Compound & System & Functional & Remark & Result \\
\hline
a 5-atom Mo cluster on θ-TaN(0001), with a full layer of NH in the places of the next N & lowest form found, unreacted with the surface & DFT-PBEsol & the same calculation in r2SCAN+rVV10 missed its lab check; a much lower form may have been missed; rests on an intact structure that is metastable against reacting with the surface; an idealized termination & energy per atom to break the cluster up completely into isolated adatoms on the surface 0.85 eV; adatom detachment energy (one atom, final state an isolated adatom) 0.42 eV; per-atom energy with the bulk metal as zero 2.57 eV; E_bind per atom, free-atom reference (positive = stable) 4.55 eV; fragmentation energy, N → 3 + 2 atoms, both fragments adsorbed 1.59 eV \\
supported Ta_6 cluster on bare m-HfO2(-111) & lowest total energy among the structures sampled, no cluster-surface reaction & r2SCAN+rVV10 & this method missed its lab check; rests on an intact structure that is metastable against reacting with the surface & energy per atom to break the cluster up completely into isolated adatoms on the surface 2.49 eV; adatom detachment energy (one atom, final state an isolated adatom) 2.82 eV; fragmentation energy, N → 4 + 2 atoms, both fragments adsorbed 3.65 eV \\
Cu6 cluster on freestanding monolayer MoS2 with one in 16 top S atoms missing & lowest total energy among the structures sampled, no cluster-surface reaction & r2SCAN+rVV10 & this method missed its lab check; each separated part has a vacancy of its own & energy per atom to break the cluster up completely into isolated adatoms on the surface -0.28 eV; adatom detachment energy (one atom, final state an isolated adatom) -0.06 eV; fragmentation energy, N → 4 + 2 atoms, both fragments adsorbed -0.13 eV; fragmentation energy, N → 3 + 3 atoms, both fragments adsorbed 0.03 eV \\
a 4-atom Sn cluster on bare AlN(10-10) & lowest form found, unreacted with the surface & DFT-PBEsol & the same calculation in r2SCAN+rVV10 missed its lab check & energy per atom to break the cluster up completely into isolated adatoms on the surface 0.57 eV; adatom detachment energy (one atom, final state an isolated adatom) 0.87 eV; fragmentation energy, N → 2 + 2 atoms, both fragments adsorbed 1.35 eV \\
5-atom Ta cluster on hydroxylated α-Al2O3(0001), with 15.3 bridging OH per nm² & lowest total energy among the structures sampled, no cluster-surface reaction & rev-vdW-DF2 & the same calculation in r2SCAN+rVV10 missed its lab check; rests on an intact structure that is metastable against reacting with the surface & energy per atom to break the cluster up completely into isolated adatoms on the surface 3.75 eV; adatom detachment energy (one atom, final state an isolated adatom) 5.01 eV; per-atom energy with the bulk metal as zero 3.04 eV; E_bind per atom, free-atom reference (positive = stable) 5.22 eV; fragmentation energy, N → 3 + 2 atoms, both fragments adsorbed 6.70 eV \\
a 4-atom W cluster on bare WC(0001), ending in W & lowest form found, unreacted with the surface & r2SCAN+rVV10 & this method missed its lab check & energy per atom to break the cluster up completely into isolated adatoms on the surface 0.71 eV; adatom detachment energy (one atom, final state an isolated adatom) 1.68 eV; per-atom energy with the bulk metal as zero 1.51 eV; E_bind per atom, free-atom reference (positive = stable) 6.84 eV; fragmentation energy, N → 2 + 2 atoms, both fragments adsorbed 2.04 eV \\
Re ad-cluster of 3 atoms on W(110) & lowest total energy among the structures sampled, no cluster-surface reaction & r2SCAN+rVV10 & this method missed its lab check & energy per atom to break the cluster up completely into isolated adatoms on the surface 0.05 eV; adatom detachment energy (one atom, final state an isolated adatom) 0.32 eV; per-atom energy with the bulk metal as zero 0.95 eV; E_bind per atom, free-atom reference (positive = stable) 7.01 eV \\
6-atom Ir cluster on the bare TaC(100) surface & lowest total energy among the structures sampled, no cluster-surface reaction & RPBE & the same calculation in r2SCAN+rVV10 missed its lab check & energy per atom to break the cluster up completely into isolated adatoms on the surface 0.69 eV; per-atom energy with the bulk metal as zero 0.84 eV; E_bind per atom, free-atom reference (positive = stable) 5.68 eV; fragmentation energy, N → 4 + 2 atoms, both fragments adsorbed 0.83 eV; fragmentation energy, N → 3 + 3 atoms, both fragments adsorbed 0.67 eV \\
a 6-atom W cluster on bare MgO(100) & lowest form found, unreacted with the surface & DFT-PBEsol & the same calculation in r2SCAN+rVV10 missed its lab check & energy per atom to break the cluster up completely into isolated adatoms on the surface 4.21 eV; adatom detachment energy (one atom, final state an isolated adatom) 5.40 eV; per-atom energy with the bulk metal as zero 3.29 eV; E_bind per atom, free-atom reference (positive = stable) 5.85 eV; fragmentation energy, N → 4 + 2 atoms, both fragments adsorbed 6.26 eV; fragmentation energy, N → 3 + 3 atoms, both fragments adsorbed 7.05 eV \\
Ni_4 adsorbed on F-covered α-cristobalite SiO2(101) (4.9 F/nm²) & lowest total energy among the structures sampled, no cluster-surface reaction & DFT-PBEsol & the same calculation in r2SCAN+rVV10 missed its lab check; an atom lies within the surface; includes the cost of raising sunken adatoms to the surface & energy per atom to break the cluster up completely into isolated adatoms on the surface 1.21 eV \\
Au_5/O-TiN(111) (full O layer on the next N sites) & lowest total energy among the structures sampled, no cluster-surface reaction & DFT-PBEsol & the same calculation in r2SCAN+rVV10 missed its lab check; a larger cell may hold a lower, longer shape; rests on an intact structure that is metastable against reacting with the surface; an idealized termination & energy per atom to break the cluster up completely into isolated adatoms on the surface 1.75 eV; adatom detachment energy (one atom, final state an isolated adatom) 2.60 eV; fragmentation energy, N → 3 + 2 atoms, both fragments adsorbed 1.93 eV \\
cluster of 4 palladium atoms on the ruthenium (0001) surface with a quarter monolayer of oxygen ordered (2×2) in hcp hollow sites & lowest total energy among the structures sampled, no cluster-surface reaction & DFT-PBEsol & the same calculation in r2SCAN+rVV10 missed its lab check; a larger cell may hold a lower, longer shape; rests on an intact structure that is metastable against reacting with the surface & energy per atom to break the cluster up completely into isolated adatoms on the surface 0.21 eV; adatom detachment energy (one atom, final state an isolated adatom) 0.26 eV; per-atom energy with the bulk metal as zero 0.57 eV; E_bind per atom, free-atom reference (positive = stable) 3.88 eV; fragmentation energy, N → 2 + 2 atoms, both fragments adsorbed 0.59 eV \\
Ru_n cluster (n = 2) on Si(100)-(2×1) precovered with one NH2 + H pair per dimer, all NH2 on a single side of the dimer row & best structure found, including reacted configurations & rev-vdW-DF2 & the same calculation in r2SCAN+rVV10 missed its lab check; may include a change of the surface itself; an atom lies within the surface; it reacts with the surface, and a lower structure may well be missing & energy per atom to break the cluster up completely into isolated adatoms on the surface 0.10 eV \\
a 5-atom Rh cluster on Ag(111) & lowest form found, unreacted with the surface & r2SCAN+rVV10 & this method missed its lab check & energy per atom to break the cluster up completely into isolated adatoms on the surface 1.28 eV; adatom detachment energy (one atom, final state an isolated adatom) 1.66 eV; per-atom energy with the bulk metal as zero 1.73 eV; E_bind per atom, free-atom reference (positive = stable) 4.06 eV; fragmentation energy, N → 3 + 2 atoms, both fragments adsorbed 2.07 eV \\
a 4-atom Al cluster on Rh(111) & lowest form found, unreacted with the surface & RPBE & the same calculation in r2SCAN+rVV10 missed its lab check; a larger cell may hold a lower, longer shape & energy per atom to break the cluster up completely into isolated adatoms on the surface 0.15 eV; adatom detachment energy (one atom, final state an isolated adatom) 0.13 eV; per-atom energy with the bulk metal as zero -0.95 eV; E_bind per atom, free-atom reference (positive = stable) 4.11 eV; fragmentation energy, N → 2 + 2 atoms, both fragments adsorbed 0.43 eV \\
a 4-atom Mo cluster on bare GaN(10-10) & lowest form found, unreacted with the surface & DFT-PBEsol & the same calculation in r2SCAN+rVV10 missed its lab check; rests on an intact structure that is metastable against reacting with the surface & energy per atom to break the cluster up completely into isolated adatoms on the surface 1.51 eV; adatom detachment energy (one atom, final state an isolated adatom) 2.15 eV; per-atom energy with the bulk metal as zero 2.27 eV; E_bind per atom, free-atom reference (positive = stable) 4.85 eV; fragmentation energy, N → 2 + 2 atoms, both fragments adsorbed 1.20 eV \\
Al_6 cluster on an h-BN monolayer & lowest total energy among the structures sampled, no cluster-surface reaction & r2SCAN+rVV10 & this method missed its lab check & energy per atom to break the cluster up completely into isolated adatoms on the surface 1.87 eV; adatom detachment energy (one atom, final state an isolated adatom) 2.82 eV; per-atom energy with the bulk metal as zero 1.57 eV; E_bind per atom, free-atom reference (positive = stable) 2.17 eV; fragmentation energy, N → 4 + 2 atoms, both fragments adsorbed 3.83 eV; fragmentation energy, N → 3 + 3 atoms, both fragments adsorbed 3.88 eV \\
5-atom rhodium cluster supported on monolayer PtSe2 in the 1T phase & lowest total energy among the structures sampled, no cluster-surface reaction & r2SCAN+rVV10 & this method missed its lab check; rests on an intact structure that is metastable against reacting with the surface & energy per atom to break the cluster up completely into isolated adatoms on the surface 0.78 eV; adatom detachment energy (one atom, final state an isolated adatom) 1.25 eV; per-atom energy with the bulk metal as zero 2.07 eV; E_bind per atom, free-atom reference (positive = stable) 3.72 eV; fragmentation energy, N → 3 + 2 atoms, both fragments adsorbed 2.08 eV \\
Ti_3 on single-layer WSe2 & lowest total energy among the structures sampled, no cluster-surface reaction & rev-vdW-DF2 & the same calculation in r2SCAN+rVV10 missed its lab check; rests on an intact structure that is metastable against reacting with the surface & energy per atom to break the cluster up completely into isolated adatoms on the surface 1.49 eV; adatom detachment energy (one atom, final state an isolated adatom) 3.15 eV; per-atom energy with the bulk metal as zero 2.12 eV; E_bind per atom, free-atom reference (positive = stable) 3.26 eV \\
2-atom Mo cluster on the bare NiAl(110) surface & lowest total energy among the structures sampled, no cluster-surface reaction & RPBE & the same calculation in r2SCAN+rVV10 missed its lab check & energy per atom to break the cluster up completely into isolated adatoms on the surface 1.18 eV; adatom detachment energy (one atom, final state an isolated adatom) 2.37 eV; per-atom energy with the bulk metal as zero 2.07 eV; E_bind per atom, free-atom reference (positive = stable) 3.59 eV \\
6-atom Cu nanocluster on the Ge(100)-(2×1) surface whose dimer atoms are each terminated by one H & lowest total energy among the structures sampled, no cluster-surface reaction & HSE06+D3(BJ)//r2SCAN+rVV10 & the same calculation in r2SCAN+rVV10 missed its lab check; an atom lies within the surface; includes the cost of raising sunken adatoms to the surface; a larger cell may hold a lower, longer shape; rests on an intact structure that is metastable against reacting with the surface; the program warned about an electronic state & energy per atom to break the cluster up completely into isolated adatoms on the surface 0.87 eV \\
Pt ad-cluster of 2 atoms on Mo(110) & lowest total energy among the structures sampled, no cluster-surface reaction & RPBE & the same calculation in r2SCAN+rVV10 missed its lab check & energy per atom to break the cluster up completely into isolated adatoms on the surface -0.02 eV; adatom detachment energy (one atom, final state an isolated adatom) -0.03 eV; per-atom energy with the bulk metal as zero -0.85 eV; E_bind per atom, free-atom reference (positive = stable) 5.68 eV \\
homoepitaxial Cu cluster of 6 atoms on Cu(111) & lowest total energy among the structures sampled, no cluster-surface reaction & DFT-PBEsol & the same calculation in r2SCAN+rVV10 missed its lab check & energy per atom to break the cluster up completely into isolated adatoms on the surface 0.44 eV; adatom detachment energy (one atom, final state an isolated adatom) 0.67 eV; per-atom energy with the bulk metal as zero 0.52 eV; E_bind per atom, free-atom reference (positive = stable) 3.55 eV; fragmentation energy, N → 4 + 2 atoms, both fragments adsorbed 1.08 eV; fragmentation energy, N → 3 + 3 atoms, both fragments adsorbed 1.18 eV \\
2-atom Ta cluster on the bare RuO2(110) surface & best structure found, including reacted configurations & r2SCAN+rVV10 & this method missed its lab check; it reacts with the surface, and a lower structure may well be missing; the slab's magnetism may be an artefact & energy per atom to break the cluster up completely into isolated adatoms on the surface -0.34 eV; per-atom energy with the bulk metal as zero -3.31 eV; E_bind per atom, free-atom reference (positive = stable) 11.62 eV \\
6-atom iridium cluster on the bare (0001) face of β-Si3N4 & lowest total energy among the structures sampled, no cluster-surface reaction & r2SCAN+rVV10 & this method missed its lab check; the surface is metastable, as it has a lower form & energy per atom to break the cluster up completely into isolated adatoms on the surface 0.26 eV; adatom detachment energy (one atom, final state an isolated adatom) 0.71 eV; per-atom energy with the bulk metal as zero 1.31 eV; E_bind per atom, free-atom reference (positive = stable) 6.27 eV; fragmentation energy, N → 4 + 2 atoms, both fragments adsorbed -0.24 eV; fragmentation energy, N → 3 + 3 atoms, both fragments adsorbed -1.27 eV \\
Ir ad-cluster of 4 atoms on Pt(111) & lowest total energy among the structures sampled, no cluster-surface reaction & r2SCAN+rVV10 & this method missed its lab check; includes a change of the slab's own moment; the program warned about an electronic state & energy per atom to break the cluster up completely into isolated adatoms on the surface 0.90 eV; adatom detachment energy (one atom, final state an isolated adatom) 1.41 eV \\
Mo_4 cluster on the clean α-MoO3(010) surface & lowest total energy among the structures sampled, no cluster-surface reaction & r2SCAN+rVV10 & this method missed its lab check; an atom lies within the surface; a larger cell may hold a lower, longer shape; the program warned about an electronic state & energy per atom to break the cluster up completely into isolated adatoms on the surface 0.15 eV; adatom detachment energy (one atom, final state an isolated adatom) -0.22 eV; per-atom energy with the bulk metal as zero 1.02 eV; E_bind per atom, free-atom reference (positive = stable) 4.97 eV; fragmentation energy, N → 2 + 2 atoms, both fragments adsorbed -0.88 eV \\
Ti_2 on single-layer WS2 & lowest total energy among the structures sampled, no cluster-surface reaction & DFT-PBEsol & the same calculation in r2SCAN+rVV10 missed its lab check; rests on an intact structure that is metastable against reacting with the surface & energy per atom to break the cluster up completely into isolated adatoms on the surface 0.82 eV; adatom detachment energy (one atom, final state an isolated adatom) 1.64 eV; per-atom energy with the bulk metal as zero 2.49 eV; E_bind per atom, free-atom reference (positive = stable) 3.33 eV \\
Cu5 supported on (2×1)-reconstructed Si0.5Ge0.5(100) with a single H bonded to each atom of every surface dimer & lowest total energy among the structures sampled, no cluster-surface reaction & r2SCAN+rVV10 & this method missed its lab check; an atom lies within the surface; includes the cost of raising sunken adatoms to the surface; rests on an intact structure that is metastable against reacting with the surface & energy per atom to break the cluster up completely into isolated adatoms on the surface 0.68 eV; adatom detachment energy (one atom, final state an isolated adatom) 1.01 eV \\
Rh_2 on clean rutile TiO2(110) & lowest total energy among the structures sampled, no cluster-surface reaction & HSE06+D3(BJ)//r2SCAN+rVV10 & the same calculation in r2SCAN+rVV10 missed its lab check; depends on the slab's thickness & energy per atom to break the cluster up completely into isolated adatoms on the surface 0.51 eV; adatom detachment energy (one atom, final state an isolated adatom) 1.03 eV; E_bind per atom, free-atom reference (positive = stable) 2.86 eV \\
Al ad-cluster of 6 atoms on Ta(110) & lowest total energy among the structures sampled, no cluster-surface reaction & DFT-PBEsol & the same calculation in r2SCAN+rVV10 missed its lab check & energy per atom to break the cluster up completely into isolated adatoms on the surface 0.41 eV; adatom detachment energy (one atom, final state an isolated adatom) 0.54 eV; per-atom energy with the bulk metal as zero -0.49 eV; E_bind per atom, free-atom reference (positive = stable) 4.30 eV; fragmentation energy, N → 4 + 2 atoms, both fragments adsorbed 0.69 eV; fragmentation energy, N → 3 + 3 atoms, both fragments adsorbed 0.80 eV \\
6-atom W cluster on the bare TiC(100) surface & lowest total energy among the structures sampled, no cluster-surface reaction & RPBE & the same calculation in r2SCAN+rVV10 missed its lab check & energy per atom to break the cluster up completely into isolated adatoms on the surface 1.24 eV; adatom detachment energy (one atom, final state an isolated adatom) 1.46 eV; per-atom energy with the bulk metal as zero 1.83 eV; E_bind per atom, free-atom reference (positive = stable) 5.83 eV; fragmentation energy, N → 4 + 2 atoms, both fragments adsorbed 2.37 eV \\